DFT results

monolayer SnO on 1T-TaS2
functional: r2SCAN+rVV10
unrelaxed work of adhesion: 0.243 J m-2
interlayer distance: 3.47 Å
WF of the contact: 5.19 eV
sheet-induced vacuum level shift: -0.304 eV